First-principles data

[DFT (r2SCAN)] amorphous In-Zn oxide (In:Zn = 1:2), Zn atom (bonded to 4 O at 1.94 to 1.97 Å), defect-free, quenched sample 3 (remark: such values missed their lab check; a learned potential made the glass): quadrupole coupling C_Q of ⁶⁷Zn = 9.2 MHz, field-gradient asymmetry η = 0.41
[HSE06 on r²SCAN geometries] amorphous Ga-Zn oxide (Ga:Zn = 1:5), Zn atom (bonded to 4 O; 2.99 Å from the defect) at interstitial H (charge -1; as H on metal; nearest metals Zn at 1.6 Å, Zn at 1.7 Å, Zn at 2.4 Å, Zn at 2.4 Å and Zn at 3.0 Å) (remark: such values missed their lab check; a learned potential made the glass; usually not the lowest form at this charge): quadrupole coupling C_Q of ⁶⁷Zn = 27.9 MHz
[HSE06 on r²SCAN geometries] amorphous Ga-Zn mixed oxide with a molar Ga-to-Zn ratio of 1:2, Zn atom (bonded to 4 O; 3.31 Å from the defect) at interstitial H (charge +1; as a hydroxyl; nearest metals Ga at 2.5 Å, Zn at 2.5 Å, Zn at 2.8 Å, Ga at 3.0 Å and Zn at 3.3 Å) (remark: such values missed their lab check; a learned potential made the glass; includes a lasting rearrangement of the glass): quadrupole coupling C_Q of ⁶⁷Zn = -11.0 MHz
[LAK on r²SCAN geometries] amorphous Ga-Zn mixed oxide with a molar Ga-to-Zn ratio of 1:1, Zn atom (bonded to 4 O; 2.45 Å from the defect) at interstitial H (charge -1; as a hydroxyl; nearest metals Zn at 2.4 Å, Ga at 2.4 Å, Zn at 2.4 Å, Zn at 2.6 Å and Ga at 3.2 Å) (remark: such values missed their lab check; a learned potential made the glass; metals trap two of the electrons; includes a lasting rearrangement of the glass): quadrupole coupling C_Q of ⁶⁷Zn = -22.6 MHz
[DFT (r2SCAN)] amorphous In-Zn oxide (In:Zn = 1:5), Zn atom (with a share of the trapped electrons; neighbours O at 1.91 and 1.99 Å; nearest metal Zn at 2.43 Å; 1.3 Å from the defect) at an O vacancy (charge 0; the missing O was bonded to 1 In and 3 Zn; nearest metals Zn at 1.3 Å, Zn at 1.5 Å, Zn at 2.1 Å, In at 2.6 Å and In at 3.4 Å) (remark: such values missed their lab check; a learned potential made the glass; includes a lasting rearrangement of the glass): quadrupole coupling C_Q of ⁶⁷Zn = 45.0 MHz, field-gradient asymmetry η = 0.42